DFT results

With HSE06 ΔSCF on r2SCAN+rVV10 geometries, we obtain for a surface Si atom (bonded to 4 Si; 1.9 Å below the surface's top heavy atom; one of 12 alike) of H-terminated Si(110) (one H per top-layer Si atom) a core-level Si 2p3/2 binding energy (from the vacuum level, calibrated to one measured line) of 103.99 eV and a core-level Si 2p3/2 binding-energy shift (relative to the substrate's own line) of 0.03 eV.